{"compound": "skutterudite SrRu₄Sb₁₂", "system": "Ge incorporated on the Sb sublattice (Ge_Sb), 1 in 24", "method": "HSE06 hybrid DFT", "density of states within about 0.4 eV of the Fermi level [states/eV per atom]": 0.375}
{"compound": "triclinic In₅Al₂Sb₇", "space_group": "P1, triclinic", "system": "Sn incorporated on the In sublattice (Sn_In) (site 1 of 3), 1 in 10", "method": "HSE06 hybrid DFT", "calculated widest gap near the Fermi level [eV]": 0.391, "calculated gap between filled and empty levels [eV]": 0.000}
{"compound": "HfTiN2", "space_group": "Pmmn", "system": "(010) surface, 4.4 Å film", "method": "GGA-PBEsol", "work function [eV]": 2.8}
{"compound": "tetragonal IrRh₈(001) slab", "space_group": "I4/mmm, tetragonal", "system": "3.8 Å film", "method": "mTASK", "density of states within about 0.2 eV of the Fermi level [states/eV per atom]": 1.967}
{"compound": "orthorhombic VSe₅", "space_group": "Cmcm, orthorhombic", "system": "two-dimensional structure, 1 layer", "method": "rVV10", "remark": "doubtful: the k-mesh, or the interpolation on it, may be too coarse", "density of states within about 0.2 eV of the Fermi level [states/eV per atom]": 0.132}
{"compound": "Fe₂CoPdNi₂", "system": "(100)-oriented slab, about 11 Å thick (on the ordered crystal's own axes), with Mn for the outermost Ni", "method": "HSE06 hybrid DFT", "magnetic moment [μB/atom]": 2.1}
{"compound": "tetragonal Ti₄CoBi₂(101) slab", "space_group": "I4/mcm, tetragonal", "system": "8.7 Å film", "method": "r2SCAN meta-GGA", "remark": "doubtful: it includes the strain energy of another functional's geometry", "surface energy [J/m2]": 1.6}
{"compound": "rhombohedral TiNbC", "space_group": "R3m, rhombohedral", "system": "Si incorporated on the C sublattice (Si_C) (site 2 of 2), 1 in 8", "method": "mBEEF", "density of states within about 0.4 eV of the Fermi level [states/eV per atom]": 0.629}